Simulation summary

According to optB88-vdW//rev-vdW-DF2, SiI on Si-terminated RhSi(011) in the MnP structure, indexed with b < a < c (remark: the same calculation in rev-vdW-DF2 missed its lab check; some starts fell apart, so it may be short-lived) has a formation energy (against SiH4(g), HI(g) and H2(g)) of -1.60 eV.
At the HISS level, an O vacancy near the interface of amorphous HfO2 on amorphous Al2O3 (5.2 Å into the amorphous HfO2 from interface 2, at a site bonded to 4 Hf, Fermi level at the VBM of amorphous HfO2, against O2 molecules) (remark: one site in one model; a lower structure may be missing; not checked against measurements) shows a formation energy (charge +2) of -2.10 eV.
At the optB88-vdW//rev-vdW-DF2 level, CHCHC adsorbed on Mo(110) (remark: the same calculation in rev-vdW-DF2 missed its lab check) shows a formation energy (against CH4(g) and H2(g)) of 2.23 eV.
At the RPBE//rev-vdW-DF2 level, SiClOC(CH3)(CHC(CH3)(O)) adsorbate on the Co/Si-terminated (110) surface of CoSi2 (remark: the same calculation in rev-vdW-DF2 missed its lab check) shows a formation energy (against CH4(g), H2O(g), SiH4(g), HCl(g) and H2(g)) of 4.86 eV.
According to RPBE//rev-vdW-DF2, CCHCHCO on Ru(0001) (remark: the same calculation in rev-vdW-DF2 missed its lab check) has a formation energy (against CH4(g), H2O(g) and H2(g)) of 5.32 eV.
At the DD-PBE0 level, one N atom replacing one O atom in amorphous In-Ga-Zn oxide (In:Ga:Zn atomic ratio 4:1:1) (EF = EC, relative to ½N2 and ½O2, O site with In neighbors at 2.14, 2.18, 2.24 and 2.40 Å in the pristine host) (remark: a learned potential made the glass; not checked against measurements, and a related check on crystals missed; one site in one model) shows a formation energy (charge +1) of 5.76 eV and a formation energy (charge -1) of 3.91 eV.
At the HSE06 level, N on O's site in amorphous In-Ga-Zn oxide (In:Ga:Zn = 10:1:1) (at an O site originally bonded to In at 2.09 Å, In at 2.15 Å, In at 2.18 Å, Fermi level at the conduction band minimum, against ½N2 and ½O2) (remark: a learned potential made the glass; not checked against measurements, and a related check on crystals missed; a single hole may be bound too weakly; one site in one model) shows a formation energy (charge 0) of 4.52 eV.
At the rev-vdW-DF2 level, Mo(HBr)(NH2)Br2 on Mo/N-terminated β-Mo2N(001) (remark: this method missed its lab check; some starts fell apart, so it may be short-lived) shows a formation energy (against Mo(s), HBr(g), NH3(g) and H2(g)) of -4.41 eV.
According to optB88-vdW//rev-vdW-DF2, CCCC adsorbed on Rh(111) (remark: the same calculation in rev-vdW-DF2 missed its lab check) has a formation energy (against CH4(g) and H2(g)) of 7.02 eV.
At the r²SCAN level, one F atom replacing one O atom in amorphous In-Ga-Zn oxide (In:Ga:Zn atomic ratio 2:2:1) (O site with d(O–Ga) = 1.93 Å, d(O–In) = 2.09, 2.15 Å and d(O–Zn) = 2.15 Å in the defect-free cell, εF at CBM, μ = ½E(F2) and ½E(O2)) (remark: a learned potential made the glass; not checked against measurements; one site in one model; includes a lasting rearrangement of the glass) shows a formation energy (charge -1) of 0.57 eV.
According to RPBE//rev-vdW-DF2, Ti(C6H6)* on Si-terminated C54-TiSi2(111) (remark: the same calculation in rev-vdW-DF2 missed its lab check) has a formation energy (against Ti(s), CH4(g) and H2(g)) of 5.80 eV.
According to HSE06 (relaxed in HSE06), Cl interstitial in amorphous In-Ga-O (In:Ga = 1:5) (site-averaged, EF at the CBM, relative to ½Cl2) (remark: a learned potential made the glass; not checked against measurements) has a formation energy (charge -1) of -0.74 eV.
According to HSE06, an O vacancy near the interface of amorphous Al2O3 on amorphous InGaZnO4 (1.6 Å into the amorphous InGaZnO4 from interface 2, at a site bonded to 2 In + 2 Zn, Fermi level at the VBM of amorphous InGaZnO4, against O2 molecules) (remark: one site in one model; includes a wider rearrangement of the stack; not converged with the cell's size; a lower structure may be missing; not checked against measurements) has a formation energy (charge +2) of -1.95 eV.
According to RPBE//rev-vdW-DF2, atomic C adsorbed on Ni/Si-terminated NiSi(111) precovered with 7.8 Si per nm² (1.16 nm² cell) (remark: the same calculation in rev-vdW-DF2 missed its lab check on clean surfaces; the surface itself rearranges) has a formation energy (against CH4(g) and H2(g)) of 1.92 eV and a change in adsorption energy from the clean surface (positive if weaker) of -0.34 eV.
According to r²SCAN+rVV10//rev-vdW-DF2, atomic H adsorbed on Al/Ni-terminated NiAl(110) precovered with 0.6 Ni(Cp) per nm² (A = 1.64 nm²) (remark: the same calculation in rev-vdW-DF2 missed its lab check on clean surfaces) has a formation energy (against H2(g)) of -0.49 eV.
At the RPBE//rev-vdW-DF2 level, CH2C(CH)O on Cu(111) (remark: the same calculation in rev-vdW-DF2 missed its lab check) shows a formation energy (against CH4(g), H2O(g) and H2(g)) of 6.36 eV.